Simulation summary

formula; symmetry; case; theory; result
Zn2VO4; C2/m; (100) surface, 5.1 Å film; PET-OMat-S (machine-learned potential); surface formation energy 0.5 J/m²
Pb3CdS2Se2(10-10); No. 166; 6.0 Å thin film; r2SCAN+rVV10; CBM depth below vacuum 4.4 eV
Pt5Pd7; No. 8; neutral Va_Pd (site 2 of 7), 36-atom simulation cell; HSEsol; electronic DOS in a window of about ±0.4 eV centered on the Fermi energy 1.153 states/eV per atom
Cd2ZnSe3; P3m1; (11-20) surface, 10.5 Å film; TASK; CBM depth below vacuum 3.3 eV
GaGeSb(11-20); No. 166; 8.4 Å thin film; r²SCAN; surface formation energy 0.7 J/m²
Ru3Pt2Ag(010); No. 8; 8.1 Å thin film; r²SCAN; work function 4.6 eV
Fe2Co3Ni2; -; (100) slab, slab thickness of about 8 Å, surface indexed in the ordered cell; LDA; work function 4.6 eV
CaHfIrGa; No. 216; -; HSE06; average volume per atom 18 Å^3/atom
Sr2FeAs2O6; No. 12; -; GAM; maximum local spin moment 3.608 Bohr magnetons
Ca2PbBr6; -; S substituting for Br (next to 1 Ca and 2 Pb) in a sheet, 1 in 18; HSE06; ionization potential 7.2 eV
Sr4Zn3Ga; No. 25; neutral Va_Sr (next to 4 Ga and 3 Zn), 32-atom simulation cell; HSE06; electronic DOS in a window of about ±0.4 eV centered on the Fermi energy 0.659 states/eV per atom
AcOCl (actinium oxychloride); No. 129; (100) slab, 8.4 Å thin film; MACE-MPA-0 (machine-learned potential); surface formation energy 0.6 J/m²